DFT results

Within PBEsol ΔSCF on r²SCAN+rVV10 geometries, a C atom (in C9H24HfN3; bonded to 3 H and N; one of 3 alike) of the adsorbed product of the step O-H* + Hf(NEtMe)4 → O-Hf(NEtMe)3* + HNEtMe on Si(100)-(2×1), with one OH and one H on each dimer, and every OH on the same side of the row (coverage 0.85 per nm²) (remark: not checked against measurements; the product may have lower forms) is found to have a core-level C 1s binding-energy shift (relative to C bonded to 3 H and N in gaseous Hf(NEtMe)4) of -0.27 eV.